First-principles data

Crystal  Space group  Case  Method  Remark  Magnetic moment [μB per atom]
BiFe2O6Ti  No. 146  -0.8% uniaxial strain along [0001]  DFT (PBEsol)  -  0.01
BiRuO3  R3m  -  r2SCAN meta-GGA  -  0.20
HgMnNi2  No. 225  on the lattice of Ni2MnIn  DFT (PBEsol)  -  1.10
EuN2Sn  No. 156  +0.8% biaxial strain in the (0001) plane  r2SCAN meta-GGA  -  1.65
Fe2MnNi9  No. 65  +0.8% biaxial strain in the (001) plane  DFT-LDA  -  1.16
BCoFe  No. 46  +1.6% biaxial strain in the (001) plane, other dimensions held  DFT (PBEsol)  -  1.00
Mn3Si  Fm-3m  -  DFT (PBE)  doubtful  0.25
MnRb2Te2  No. 72  -1.5% biaxial strain in the (001) plane  DFT (PBEsol)  -  1.00
NbV3O8  Cm  -  DFT (PBE)  -  0.33
CrMoC2  R-3m  -2% biaxial strain in the (0001) plane  DFT (PBE)  -  0.43
MnNiP  No. 189  -  r2SCAN meta-GGA  -  1.06
MgCu2CrF7  Imma  -  r2SCAN meta-GGA  -  0.27
CaF4Mn  No. 140  -  DFT (PBE)  -  0.83
FeMnNi6  No. 123  -1.2% biaxial strain in the (001) plane  DFT (PBE)  -  1.22
MoO8Sb2Ta  No. 82  -  AM05  -  0.08
Nb4Ni2B  Fd-3m  -  DFT (PBE)  -  0.00